Calculated properties

NbIrCuAl (F-43m)
functional: LDA
remark: doubtful: it includes the strain energy of another functional's geometry
energy of formation: -0.47 eV/atom

TiNiAl<sub>2</sub> (Cmcm, no. 63)
functional: r²SCAN+rVV10
energy of formation: -0.54 eV/atom

IrPt<sub>2</sub>AgO<sub>6</sub> (R3, no. 146)
functional: LDA
remark: doubtful: it includes the strain energy of another functional's geometry
energy of formation: -0.65 eV/atom

InGa3N2As2 (P3m1)
functional: PBEsol
energy of formation: 0.00 eV/atom